Calculated properties

According to r2SCAN+rVV10, Bi$_{3}$SiS$_{6}$ (Cmc2$_{1}$) has a DOS at the Fermi level of 0.47 per eV per atom.
At the r2SCAN shifted to the HSE06 gap level, KTbC$_{2}$O$_{6}$ (C2/c) (remark: 4f levels left out) shows a direct absorption edge (α = 1 μm⁻¹) of 7.10 eV, a calculated onset–gap separation (E$_{onset}$ − E$_{gap}$) of 0.89 eV, a direct absorption edge (α = 10 μm⁻¹) of 7.66 eV, a direct absorption coefficient at 589 nm of 0.00 per μm and an ideal solar conversion efficiency of a 0.5 micron thick PV cell without phonon-assisted absorption of 0.0 %.